Simulation summary

| Formula | Space group | Case | Functional | Calculated minimum direct band gap [eV] |
|---|---|---|---|---|
| In4SiGe3O14 | R-3m | -3% uniaxial strain along [1-100], other dimensions held | r²SCAN | 2.018 |